First-principles data

Within RPBE, Cu at the [1-210](10-13) STGB in hcp Ru (tilt axis [1-210], boundary plane (10-13)) (one solute atom per 0.67 nm²) (remark: only its sign in r2SCAN was checked against measurements) is found to have a Rice-Wang change in the work of separation per solute atom (negative if embrittling) (solute left where the cleavage finds it) of -0.64 eV.
Within DFT-r2SCAN, interfacial Cr in the Cu(111)/Si3N4(0001) coincidence interface (beta polymorph of Si3N4) (one solute atom per 0.50 nm², matched at 9:1 surface cells, rotated by 0°, Si3N4 strained by -0.3% and -0.3%) (remark: this method missed its lab check; an idealized interface, with no sites tried inside the Si3N4; the conductor would break within itself first; the fracture surfaces are metastable; includes a transfer of charge that parted faces wouldn't have) is found to have a Rice-Wang change in the work of separation per solute atom (negative if embrittling) (solute on the Si3N4 fracture surface) of -0.39 eV and a change in the work of separation per area (solute on the Si3N4 fracture surface) of -0.13 J/m².
Within RPBE, H at the Σ5 (310)[001] symmetric tilt grain boundary in bcc Mo (one solute atom per 0.78 nm²) (remark: only its sign in r2SCAN was checked against measurements) is found to have a Rice-Wang change in the work of separation per solute atom (negative if embrittling) (solute at its most stable site on either fracture surface) of -0.57 eV.
O at the Rh Σ3 (111)[1-10] symmetric tilt GB (fcc) (one solute atom per 0.75 nm²) was studied in DFT-r2SCAN (remark: only its sign was checked against measurements; the host has moments that may be an artifact), where its Rice-Wang change in the work of separation per solute atom (negative if embrittling) (solute at its most stable site on either fracture surface) equals -3.19 eV and its change in the work of separation per area (solute at its most stable site on either fracture surface) equals -0.68 J/m².
Within DFT-r2SCAN, Sn substituting for Al at the (211) twin boundary in θ-CuAl2 (one solute atom per 0.74 nm²) (remark: not checked against measurements) is found to have a Rice-Wang change in the work of separation per solute atom (negative if embrittling) (solute at its most stable site on either fracture surface) of -0.85 eV, a change in the work of separation per area (solute at its most stable site on either fracture surface) of -0.18 J/m² and a free-surface segregation energy from a substitutional site in bulk CuAl2 (negative if bound) (solute at its most stable site on either fracture surface) of -0.97 eV.
P substitution for Mo at the (114)[1-10] symmetric tilt GB in C11b-type MoSi2 (one solute atom per 0.81 nm²) was studied in DFT-PBEsol (remark: not checked against measurements; a lower, rearranged form isn't counted; the fracture surfaces are metastable), where its Rice-Wang change in the work of separation per solute atom (negative if embrittling) (solute at its most stable site on either fracture surface) equals -3.71 eV.
Within DFT-PBEsol, O at the Ir Σ3 (112)[1-10] symmetric tilt GB (fcc) (one solute atom per 0.72 nm²) (remark: only its sign in r2SCAN was checked against measurements) is found to have a Rice-Wang change in the work of separation per solute atom (negative if embrittling) (solute at its most stable site on either fracture surface) of -3.88 eV.
boron interstitial at the coincident-site interface joining NiAl(110) to the Ta-terminated WC-type TaN(0001) face (one solute atom per 1.51 nm², matched at 13:20 surface cells, rotated by 16.1°, TaN strained by 1.5% and -0.6%) was studied in DFT-PBEsol (remark: the same calculation in r2SCAN missed its lab check; an idealized interface, with no sites tried inside the TaN; the conductor would break within itself first), where its Rice-Wang change in the work of separation per solute atom (negative if embrittling) (solute on the NiAl fracture surface) equals 1.11 eV.
Cu at the coincidence interface of Ir(111) with N-terminated TiN(111) (one solute atom per 1.02 nm², matched at 16:13 surface cells, rotated by 13.9°, TiN strained by 0.8% and 0.8%) was studied in DFT-r2SCAN (remark: this method missed its lab check; an idealized interface, with no sites tried inside the TiN), where its Rice-Wang change in the work of separation per solute atom (negative if embrittling) (solute on the Ir fracture surface) equals -1.09 eV and its change in the work of separation per area (solute on the Ir fracture surface) equals -0.17 J/m².
Within DFT-PBEsol, N at the Σ11 (332)[1-10] symmetric tilt grain boundary in fcc Cu (one solute atom per 1.20 nm²) (remark: only its sign in r2SCAN was checked against measurements) is found to have a Rice-Wang change in the work of separation per solute atom (negative if embrittling) (solute at its most stable site on either fracture surface) of -0.32 eV.
Within RPBE, Cl segregated to the coincidence interface between Mo(110) and Ru(0001) (one solute atom per 1.05 nm², matched at 15:16 surface cells, rotated by 24.7°, Ru strained by 3% and 0.9%) (remark: the same calculation in r2SCAN missed its lab check; an idealized interface, with no sites tried inside the Ru) is found to have a Rice-Wang change in the work of separation per solute atom (negative if embrittling) (solute on the Mo fracture surface) of -4.75 eV.
C at the coincidence boundary between Ir (111) and hexagonal wurtzite AlN (000-1) terminated by N (one solute atom per 0.77 nm², matched at 4:3 surface cells, rotated by 30°, AlN strained by 1% and 1%) was studied in RPBE (remark: the same calculation in r2SCAN missed its lab check; an idealized interface, with no sites tried inside the AlN), where its Rice-Wang change in the work of separation per solute atom (negative if embrittling) (solute on the Ir fracture surface) equals -1.78 eV.
Within DFT-r2SCAN, interstitial H at the metastable form of the coincidence interface of tetragonal MoSi2(110) with O-terminated α-quartz SiO2(0001) (one solute atom per 1.59 nm², matched at 9:7 surface cells, rotated by 19°, SiO2 strained by 4.4% and 4%) (remark: this method missed its lab check; an idealized interface, with no sites tried inside the SiO2; the partner has distorted; the clean interface may be only metastable; the host has moments that may be an artifact; the fracture surfaces are metastable; the conductor would break within itself first; the bare oxygen-rich face may have a lower form) is found to have a Rice-Wang change in the work of separation per solute atom (negative if embrittling) (solute on the MoSi2 fracture surface) of -0.01 eV and a change in the work of separation per area (solute on the MoSi2 fracture surface) of 0.00 J/m².
Si substituting for Al at the coincidence interface of RuAl(110) with Si-terminated 3C-SiC(111) (one solute atom per 1.64 nm², matched at 13:20 surface cells, rotated by 16.1°, SiC strained by 0.8% and -1.3%) was studied in DFT-r2SCAN (remark: this method missed its lab check; an idealized interface, with no sites tried inside the SiC; the host has moments that may be an artifact), where its Rice-Wang change in the work of separation per solute atom (negative if embrittling) (solute on the RuAl fracture surface) equals 0.08 eV and its change in the work of separation per area (solute on the RuAl fracture surface) equals 0.01 J/m².
Within DFT-r2SCAN, Al on the Si sublattice at the Σ5 (310)[001] symmetric tilt GB of NiSi2 with the fluorite structure (one solute atom per 0.92 nm²) (remark: not checked against measurements; the fracture surfaces are metastable; the cut leaves faces that lie above the crystal's plain ones) is found to have a Rice-Wang change in the work of separation per solute atom (negative if embrittling) (solute at its most stable site on either fracture surface) of 0.27 eV, a change in the work of separation per area (solute at its most stable site on either fracture surface) of 0.05 J/m² and a free-surface segregation energy from a substitutional site in bulk NiSi2 (negative if bound) (solute at its most stable site on either fracture surface) of 0.30 eV.
Within RPBE, N at the coincidence interface of Ir(111) with β-Si3N4(0001) (one solute atom per 1.60 nm², matched at 25:3 surface cells, rotated by 30°, Si3N4 strained by 3.2% and 3.2%) (remark: the same calculation in r2SCAN missed its lab check; an idealized interface, with no sites tried inside the Si3N4; includes a transfer of charge that parted faces wouldn't have) is found to have a Rice-Wang change in the work of separation per solute atom (negative if embrittling) (solute on the Si3N4 fracture surface) of 0.59 eV.
interstitial C at the coincidence interface of tetragonal MoSi2(110) with β-Si3N4(0001) (one solute atom per 0.53 nm², matched at 3:1 surface cells, rotated by 29.9°, Si3N4 strained by 3.1% and 2.8%) was studied in RPBE (remark: the same calculation in r2SCAN missed its lab check; an idealized interface, with no sites tried inside the Si3N4; the fracture surfaces are metastable; includes a transfer of charge that parted faces wouldn't have), where its Rice-Wang change in the work of separation per solute atom (negative if embrittling) (solute on the Si3N4 fracture surface) equals 1.08 eV.
B at the Mo(001)/TiN(001) coincidence interface (one solute atom per 0.79 nm², matched at 8:9 surface cells, rotated by 45°, TiN strained by -0.7% and -0.7%) was studied in DFT-r2SCAN (remark: this method missed its lab check; an idealized interface, with no sites tried inside the TiN), where its Rice-Wang change in the work of separation per solute atom (negative if embrittling) (solute on the Mo fracture surface) equals -0.40 eV and its change in the work of separation per area (solute on the Mo fracture surface) equals -0.08 J/m².
Within RPBE, Si at the Ru/TiN coincidence phase boundary, (0001) plane of Ru against the N-terminated (111) plane of TiN (one solute atom per 1.01 nm², matched at 16:13 surface cells, rotated by 13.9°, TiN strained by 0.3% and 0.3%) (remark: the same calculation in r2SCAN missed its lab check; an idealized interface, with no sites tried inside the TiN) is found to have a Rice-Wang change in the work of separation per solute atom (negative if embrittling) (solute on the Ru fracture surface) of -0.49 eV.
Within DFT-PBEsol, substitutional Ta at the Rh site of the Σ5 (310)[001] symmetric tilt grain boundary in CsCl-type RhAl (one solute atom per 0.84 nm²) (remark: not checked against measurements) is found to have a Rice-Wang change in the work of separation per solute atom (negative if embrittling) (solute left where the cleavage finds it) of 0.68 eV.
interstitial B at the (113) twin boundary in C54 TiSi2 (one solute atom per 0.72 nm², with a the shortest axis and c the longest) was studied in DFT-PBEsol (remark: not checked against measurements; the fracture surfaces are metastable), where its Rice-Wang change in the work of separation per solute atom (negative if embrittling) (solute at its most stable site on either fracture surface) equals -0.45 eV.
B at the Mo/SiO2 coincidence phase boundary, (110) plane of Mo against the O-terminated (0001) plane of α-quartz SiO2 (one solute atom per 1.19 nm², matched at 17:6 surface cells, rotated by 4.7°, SiO2 strained by -0.9% and -4.3%) was studied in RPBE (remark: the same calculation in r2SCAN missed its lab check; an idealized interface, with no sites tried inside the SiO2; the partner has distorted; the conductor would break within itself first; the fracture surfaces are metastable; the bare oxygen-rich face may have a lower form), where its Rice-Wang change in the work of separation per solute atom (negative if embrittling) (solute on the Mo fracture surface) equals -0.73 eV.
Ti substituting for Ni at the coincidence interface of NiAl(110) with O-terminated α-quartz SiO2(0001) (one solute atom per 1.74 nm², matched at 15:8 surface cells, rotated by 30°, SiO2 strained by 2.9% and 0.8%) was studied in RPBE (remark: the same calculation in r2SCAN missed its lab check; an idealized interface, with no sites tried inside the SiO2; the partner has distorted; the conductor would break within itself first; the fracture surfaces are metastable; the bare oxygen-rich face may have a lower form), where its Rice-Wang change in the work of separation per solute atom (negative if embrittling) (solute on the NiAl fracture surface) equals 0.29 eV.
Within DFT-PBEsol, MnP-type NiSi with Ti substituted on Si sites at the (110) twin boundary (one solute atom per 0.68 nm²) (remark: not checked against measurements; the fracture surfaces are metastable) is found to have a Rice-Wang change in the work of separation per solute atom (negative if embrittling) (solute at its most stable site on either fracture surface) of 0.25 eV.
H at the coherent interface of Rh(111) with Ru(0001) (one solute atom per 0.75 nm², matched at 1:1 surface cells, rotated by 0°, Ru strained by -0.6% and -0.6%) was studied in RPBE (remark: the same calculation in r2SCAN missed its lab check; an idealized interface, with no sites tried inside the Ru; the conductor would break within itself first), where its Rice-Wang change in the work of separation per solute atom (negative if embrittling) (solute on the Ru fracture surface) equals -0.79 eV.
substitutional W at the Ir site of the Σ5 (310)[001] symmetric tilt grain boundary in CsCl-type IrAl (one solute atom per 0.85 nm²) was studied in RPBE (remark: not checked against measurements), where its Rice-Wang change in the work of separation per solute atom (negative if embrittling) (solute left where the cleavage finds it) equals 1.30 eV.
S at the coincidence interface of Ir(111) with two sheets of graphene (one solute atom per 0.83 nm², matched at 13:16 surface cells, rotated by 13.9°, graphene strained by -0.5% and -0.5%) was studied in rev-vdW-DF2 (remark: the same calculation in r2SCAN missed its lab check; an idealized interface, with no sites tried inside the graphene), where its Rice-Wang change in the work of separation per solute atom (negative if embrittling) (solute on the graphene fracture surface) equals 3.52 eV.
Al at the Cu(001)/TiN(001) coincidence interface (one solute atom per 0.83 nm², matched at 13:9 surface cells, rotated by 33.7°, TiN strained by 1.5% and 1.5%) was studied in RPBE (remark: the same calculation in r2SCAN missed its lab check; an idealized interface, with no sites tried inside the TiN), where its Rice-Wang change in the work of separation per solute atom (negative if embrittling) (solute on the Cu fracture surface) equals 0.19 eV.
interstitial C at the metastable form of the coincidence interface of Si-terminated NiSi2(111) with N-terminated TiN(111) (one solute atom per 0.88 nm², matched at 7:12 surface cells, rotated by 10.9°, TiN strained by -2.8% and -2.8%) was studied in RPBE (remark: the same calculation in r2SCAN missed its lab check; an idealized interface, with no sites tried inside the TiN; the clean interface may be only metastable; the conductor would break within itself first; the fracture surfaces are metastable), where its Rice-Wang change in the work of separation per solute atom (negative if embrittling) (solute on the NiSi2 fracture surface) equals 0.36 eV.
O at the Σ7 (321)[-111] symmetric tilt grain boundary in bcc W (one solute atom per 0.94 nm²) was studied in DFT-r2SCAN (remark: only its sign was checked against measurements), where its Rice-Wang change in the work of separation per solute atom (negative if embrittling) (solute at its most stable site on either fracture surface) equals -2.46 eV and its change in the work of separation per area (solute at its most stable site on either fracture surface) equals -0.42 J/m².
Si-for-Al substitution at the CSL interface of RuAl(110) and TiN(111) (Ti-terminated) (one solute atom per 1.64 nm², matched at 13:21 surface cells, rotated by 11.3°, TiN strained by 1.7% and -1.2%) was studied in DFT-PBEsol (remark: the same calculation in r2SCAN missed its lab check; an idealized interface, with no sites tried inside the TiN; the conductor would break within itself first), where its Rice-Wang change in the work of separation per solute atom (negative if embrittling) (solute on the TiN fracture surface) equals 3.72 eV.
Within DFT-r2SCAN, S segregated to the coincidence interface between Cu(111) and Ti(0001) (one solute atom per 0.66 nm², matched at 4:3 surface cells, rotated by 30°, Ti strained by -0.6% and -0.6%) (remark: this method missed its lab check; an idealized interface, with no sites tried inside the Ti; the conductor would break within itself first) is found to have a Rice-Wang change in the work of separation per solute atom (negative if embrittling) (solute on the Ti fracture surface) of -3.04 eV and a change in the work of separation per area (solute on the Ti fracture surface) of -0.73 J/m².